Simulation summary

Crystal	Symmetry	Case	Theory	Remark	Result
SrSn2O5	#55	-	DFT-r2SCAN	-	ρ 6.02 g/cm³; decomposition energy ΔEd (compound minus competing phases) 17 meV/atom; atomization energy per atom 5.05 eV per atom
CoN	F-43m	double counting: fixed, bands: pbesol, kelvin: 600	PBEsol+DMFT at 600 K with a fixed double counting	-	magnetic-ion character at the poorer band edge in DMFT, set to 0 if gapless or if a wide band determines the gap 0.00 %
Zn5Fe5GaGeS16	#1	-	DFT-r2SCAN	-	E_form -0.57 eV per atom
MnCoGa2	#123	-	DFT-r2SCAN	-	E(lowest collinear) − E(spin spiral) 0.0 meV per magnetic atom; turn angle per unit length of the magnetic spiral 0 ° per nm; deviation from collinearity of the nearest mutually rotated spins in the spin spiral 0.00 degrees; portion of the energy cost of twisting the magnetic order offset by frustrated couplings 25 %
MoSi2As4	#194	-	r²SCAN+rVV10	-	E_form -0.16 eV per atom
YVI5	P2/c	-	r²SCAN+U+rVV10	the magnetic order is undecided	net magnetic moment μ 0.43 μ_B/atom
LuSc3O6	R3	-	DFT-r2SCAN	-	net magnetic moment μ 0.00 μ_B/atom
ZnAl2SnAs4	I-42m	light: sun, lifetime: 1, gap: HSE06, bands: semilocal	AMSET (on r²SCAN's bands)	-	μe in the photovoltaic cell 1028.7 cm² V⁻¹ s⁻¹; μh in the photovoltaic cell 259.2 cm² V⁻¹ s⁻¹
NdCoSb2	#129	-	DFT-r2SCAN	-	K0 74 GPa
Cu2SnPS4F	#4	-	r²SCAN+rVV10	-	atomic volume 18.6 A^3/atom
TiMo2In	P4/nmm	-	DFT-r2SCAN	-	E_form -0.07 eV per atom
Ba2CuZrN3	#67	-	DFT-r2SCAN	-	atomic volume 21.1 A^3/atom
Li2V3O5	P42/m	-	DFT-HSE06	-	net magnetic moment μ 0.00 μ_B/atom
Mg3AgSb3	P3m1	-	r²SCAN+rVV10	-	E_form -0.32 eV per atom
HfNbNi2	R3m	-	DFT-r2SCAN	-	ρ 11.01 g/cm³; decomposition energy ΔEd (compound minus competing phases) 69 meV/atom; atomization energy per atom 5.83 eV per atom; Fermi-level density of states 0.87 per eV per atom
dititanium trioxide	#70	-	DFT-r2SCAN	the magnetic order is undecided	net magnetic moment μ 0.13 μ_B/atom
ScGaSiO5	#2	-	DFT-r2SCAN	-	E_form -2.96 eV per atom
Ra6Bi2O11	#1	-	DFT-r2SCAN	-	E_form -2.21 eV per atom
Fe3Sb2	#11	-	r²SCAN+rVV10	-	net magnetic moment μ 1.55 μ_B/atom
Sc2Re	#6	-	DFT-r2SCAN	-	atomic volume 20.9 A^3/atom
Pt2WO5	#51	-	DFT-r2SCAN	-	calculated Eg 0.09 eV
KNiO2	#92	-	DFT-HSE06	-	atomic volume 15.4 A^3/atom
GeMo2N4	Aem2	-	DFT-r2SCAN	-	atomic volume 11.3 A^3/atom
NaAu3Sn4(10-11) slab	#186	-	DFT-r2SCAN	-	surface energy γ 0.52 J m-2